Calculated properties

Crystal	System	Theory	Remark	Isotropic ¹¹⁵In hyperfine coupling a [MHz]	Axial ¹¹⁵In hyperfine coupling b (A∥ = a + 2b) [MHz]
c-In₂O₃	Cr replacing In (CrIn), charge +1, spin 1, on the In site with 6 O at a mean 2.19 Å, about C2 symmetry, nucleus: In with 6 O at 2.13 to 2.26 Å, 3.33 Å from the atom with the most spin, mean of 2 alike	r2SCAN on HSE06 geometries	the isotropic part lacks core polarization	60.7	1.77